Q: What does transition-state theory on rev-vdW-DF2//r²SCAN+rVV10 give for the reaction MoO2Cl2 → MoO2Cl* + Cl* at a full inhibitor layer of butanethiol (bound by BuSH + OH* → C4H9S* + H2O; 5.2 per nm²), less one molecule per cell, on amorphous InGaZnO₄ surface with an OH density of 6.9 nm⁻² (1.16 nm² supercell, gas pressure 10 Pa) (remark: not checked against measurements; from a constrained structure, not a true saddle; one patch of a glass that a learned potential made; the slab has a lower form; the top may be a constrained point on the way into the layer; with estimated vibrations)?
A: The common logarithm of the forward reaction rate coefficient (per second, from the adsorbed state) at 400 °C is 12.7.

Q: What does HSE06 ΔSCF on r²SCAN+rVV10 geometries give for a surface Si atom (bonded to 4 O; 2.9 Å below the surface's top heavy atom; one of 4 alike) of α-cristobalite SiO₂(101) slab with a surface F density of 4.9 atoms/nm² (remark: its lab check passed, but had no case like this)?
A: The Si 2p3/2 binding energy (referenced to the vacuum level, calibrated to one measured line) is 109.83 eV.